Simulation summary

Crystal & Symmetry & Case & experiment & Method & Remark & Surface energy [J/m²] \\
\hline
magnesium cadmium zinc oxide Mg₂CdZnO₄ & Cm & (010) surface plane, 8.4 Å thick film & - & MACE-MPA-0 (machine-learned potential) & - & 0.98 \\
intermetallic Ta₄RuNi(100) & I422 & 12.5 Å thick film & - & MACE-MPA-0 (machine-learned potential) & - & 2.45 \\
B33 ZrNi & Cmcm & (001) surface, 10.2 Å film & - & EAM (force field) & - & 2.03 \\
rhenium cobalt boride ReCoB & Pnma & (100) surface plane, 11.1 Å thick film & - & PBEsol & - & 3.81 \\
Sc2InAl2N5 & C2/m & (110) surface, 5.9 Å film & - & PBE & - & 1.71 \\
β-MoGe₂(101) & - & 15.5 Å thick film & - & PBEsol & doubtful: it includes the strain energy of another functional's geometry & 1.82 \\
cadmium zinc selenide CdZnSe₂ & Pmc2₁ & (010) surface plane, 14.4 Å thick film & - & Stillinger-Weber (force field) & - & 0.72 \\
intermetallic Au₂Cu(0001) & P-3m1 & 6.7 Å thick film & - & LDA & - & 1.00 \\
quartz (SiO₂) & P3₂21 & (0001) surface plane, 7.3 Å thick film & SiO2 (quartz, P3121): mean surface energy = 0.78 J/m² (powder) & PBE & doubtful: it includes the strain energy of another functional's geometry & 2.30 \\
ilmenite-type LiTaO₃(0001) & - & 14.5 Å thick film & - & PBE & - & 0.21 \\
rutile WO₂(001) & P4₂/mnm & 6.8 Å thick film & - & WC & doubtful: it includes the strain energy of another functional's geometry & 1.83 \\
Cd2PI & P3m1 & (11-20) surface, 4.3 Å film & - & PBEsol & - & 0.21 \\
Pt2Al3 & P-3m1 & (0001) surface, 15.7 Å film & - & PBE & - & 1.45 \\
NbW & Cmmm & (010) surface, 20.5 Å film & - & PBEsol & doubtful: it includes the strain energy of another functional's geometry & 3.02 \\
Al₂PAs(11-20) & R3m & 5.9 Å thick film & - & PBEsol & - & 0.94 \\
VCoSi & F-43m & (110) surface, 11.5 Å film & - & MACE-MPA-0 (machine-learned potential) & - & 2.06 \\